Computed values

amorphous In-Ga-Zn oxide (In:Ga:Zn = 4:1:1), O atom (bonded to 2 In and 1 Zn at 1.91 to 2.10 Å), defect-free, quenched sample 2 | r2SCAN with semicore states (remark: such values missed their lab check; a learned potential made the glass; the sign means little, as η is near 1) | ¹⁷O quadrupolar coupling constant C_Q: 3.92 MHz
gaseous fluorotrimethylsilane (SiMe3F), F atom (bonded to Si), molecule in vacuo | r2SCAN+rVV10 | bond length d(F-Si): 1.61 Å